According to DFT-r2SCAN, Pu2BrF4 [R-3m] has a states at Fermi level with spin-orbit coupling of 1.26 per eV per atom.

According to r²SCAN+rVV10, La6As3P2Te [C2/m] has an elastic constant (C11) of 162 GPa, an elastic constant (C12) of 25.8 GPa, an elastic constant (C13) of 30.1 GPa, an elastic constant (C22) of 127 GPa, an elastic constant (C23) of 64.0 GPa and an elastic constant (C33) of 122 GPa.

At the r²SCAN+rVV10 level, Y4As2PTe [P2/m] shows a nearest neighbours (Y–As) of 2.83 Å, a nearest neighbours (Y–P) of 2.90 Å and a nearest neighbours (Y–Te) of 3.02 Å.

At the DFT-r2SCAN level, Na3Y2AcS6 [C2/m] shows a distance to the next valence band of 0.00 eV.

At the DFT-r2SCAN level, SrAgZn2 [Pmn21] shows a reflectance (450 nm) of 64 %, a reflectance (550 nm) of 72 %, a reflectance (633 nm) of 74 % and a reflectance (650 nm) of 74 %.

According to r²SCAN+rVV10, wurtzite indium monobismuthide has a mean Bader charge (In) of 0.43 e and a mean Bader charge (Bi) of -0.43 e.

According to DFT-r2SCAN, Sc5CuIn3 [P63/mcm] has a formation energy of -0.44 eV/atom.

According to r²SCAN+rVV10, Fr2CuMnS4 [Fddd] has an electron mass (along b) of 0.71 m_e, an electron mass (along a) of 1.5 m_e and an electron mass (along c) of 1.9 m_e.

According to DFT-r2SCAN, BaCa4Mg2 [Cmmm] has a mean Bader basin volume (Ba) of 38.3 Å³, a mean Bader basin volume (Ca) of 31.7 Å³ and a mean Bader basin volume (Mg) of 63.2 Å³.

At the DFT-r2SCAN level, CsBO2 [R-3c] shows a hole mass (in the ab plane) of 13 m_e and a hole mass (along c) of 12 m_e.

At the DFT-r2SCAN level, PtAg6Au5 [C2/m] shows an electrons per atom (filled shells, Pt 5d) of 9.3, a band centre from the Fermi level (filled shells, Pt 5d) of -2.49 eV, an electrons per atom (filled shells, Ag 4d) of 9.9, a band centre from the Fermi level (filled shells, Ag 4d) of -4.70 eV, an electrons per atom (filled shells, Au 5d) of 9.8 and a band centre from the Fermi level (filled shells, Au 5d) of -4.35 eV.

At the DFT-r2SCAN level, YRu2As2 [I4/mmm] shows a states at the Fermi level per eV per atom of its element (Y 4d) of 0.50, a states at the Fermi level per eV per atom of its element (Ru 4d) of 0.51, a states at the Fermi level per eV per atom of its element (As 4s) of 0.024 and a states at the Fermi level per eV per atom of its element (As 4p) of 0.14.

According to DFT-HSE06, Cu2SnP2 [P-3m1] has a calculated band gap with spin-orbit coupling of 0.00 eV.

According to DFT-r2SCAN, TcRh6Sn [P4/mmm] has a unscreened plasma energy of free electrons of 4.83 eV, a least unscreened plasma energy over polarisations of 3.55 eV, a plasmonic quality −ε1/ε2 at 633 nm of 0.49, a sunlight absorbed by an opaque piece of 27 %, a daylight through a 10 nm film of 9 % and a width of hyperbolic range of 0.00 eV.

According to DFT-r2SCAN, K2Ag3F8 [P4/mmm] has a mean Bader basin volume (K) of 19.7 Å³, a mean Bader basin volume (Ag) of 15.0 Å³ and a mean Bader basin volume (F) of 15.0 Å³.

At the DFT-HSE06 level, NaSr3NbO6 [R-3c] shows a calculated least direct gap of 4.95 eV and a calculated band gap with spin-orbit coupling of 4.93 eV.